Ac$_{3}$Bi$_{2}$Ga$_{3}$O$_{12}$ (space group Ia$\bar{3}$d) by r2SCAN => ρ 8.11 g cm⁻³, energy relative to the most stable decomposition products 45 meV atom⁻¹, cohesive energy per atom 5.39 eV per atom
rocksaline MgWN$_{2}$ by r2SCAN+rVV10 => ρ 10.19 g cm⁻³, energy relative to the most stable decomposition products -225 meV atom⁻¹, cohesive energy per atom 6.09 eV per atom